A sheet of SnZrTe4 was studied in PBE+rVV10L, where its density of states within about 0.2 eV of the Fermi level equals 0.348 states/eV per atom.
MnPb2Si2Ta (C2/m) was studied in PBEsol, where its mean distance from the Ta site to its 10 nearest neighbours equals 2.826 Å.
Within PBE+U, Be3F9KNi (P-6c2) is found to have a net moment of 0.14 μB/atom.
Al2GdO6Yb (P-3m1) (10 GPa) was studied in MACE-MPA-0+D3(BJ) (machine-learned potential), where its volume equals 11.2 Å³/atom.
Within LDA, PtS2Se2V (C2/m) (remark: doubtful: it includes the strain energy of another functional's geometry) is found to have an energy of formation of -0.50 eV/atom.
Mg2SeTe (R3m) was studied in PBEsol, where its shear modulus (Hill average) equals 13.14 GPa, its Young's modulus (Hill average) equals 35.59 GPa, its elastic constant C11 equals 62.33 GPa, its elastic constant C12 equals 31.36 GPa and its elastic constant C13 equals 27.99 GPa.
Within PBEsol, CoGe2RuSi2 (R-3m) is found to have an energy of formation of -0.27 eV/atom.
When unstrained GaInO3 (β-Ga2O3 type, C2/m) is measured, the band gap is 3.3 eV (approximate). Within LDA, GaInO3 (P6_3/mmc) (under biaxial strain of -1.6% in the (0001) plane) is found to have a calculated smallest direct gap of 2.149 eV.
Within PBEsol, InNi2Sb (Pmn2_1) ([010] axis strained by -3%, remaining dimensions unchanged) is found to have a density of states within about 0.2 eV of the Fermi level of 0.339 states/eV per atom, an energy relative to the unstrained cell of 7.936 meV/atom and a uniaxial stress, positive in tension of -5.227 GPa.
γ-Cu3Sn (Fm-3m) was studied in PW91, where its density of states within about 0.2 eV of the Fermi level equals 0.214 states/eV per atom and its mean Fermi velocity equals 12.37 10⁵ m/s.
Within r²SCAN, BaCaHf2O6 (P4/mmm) is found to have a mean electron mass of 0.49 m_e.
Within LDA, a nanosheet of P2S6TiV (biaxial strain ε_∥ = +1.6%) is found to have a calculated band gap of 0.00 eV.
F4KY (R-3m) was studied in HSE06@PBE, where its calculated smallest direct gap equals 9.252 eV.
Within SevenNet-l3i5 (machine-learned potential), CaPbSn2O6 (Pmm2) is found to have a lowest optical phonon at the zone centre (negative if imaginary) of 15.71 cm⁻¹.
HfIr2Si4Ti (Pm) (uniaxially strained by -1% along [010]) was studied in PBEsol, where its density of states within about 0.2 eV of the Fermi level equals 0.547 states/eV per atom, its energy relative to the unstrained cell equals 0.739 meV/atom and its uniaxial stress, positive in tension equals -1.434 GPa.
Within SevenNet-0 (machine-learned potential), Al4As2NP (Pmm2) (remark: doubtful: it includes the strain energy of another functional's geometry) is found to have an energy of formation of -0.08 eV/atom.